DFT results

With DFT (PBE), we obtain for Ti2SnN3Br [P4/mmm] a DOS within ~0.2 eV of E<sub>F</sub> of 0.455 states/eV per atom.

With DFT (PBE), we obtain for SnCu<sub>2</sub>Ag(100) [Pmmn, #59] (8.8 Å thin film) (remark: doubtful) a DOS within ~0.2 eV of E<sub>F</sub> of 0.254 states/eV per atom.

With DFT-LDA, we obtain for Co<sub>2</sub>BeSi [Fm-3m, #225] a DOS within ~0.2 eV of E<sub>F</sub> of 0.391 states/eV per atom and a mean Fermi velocity ⟨v<sub>F</sub>⟩ of 3.347 10⁵ m/s.

Calculations on a (110)-oriented film of PtFe (around 11 Å thick, {100} surface in the parent cubic setting, substitutional Si on the outermost Fe sites) with DFT (PBE) yield a DOS within ~0.2 eV of E<sub>F</sub> of 0.506 states/eV per atom and a largest single-site spin moment (m<sub>max</sub>) of 3.067 μB.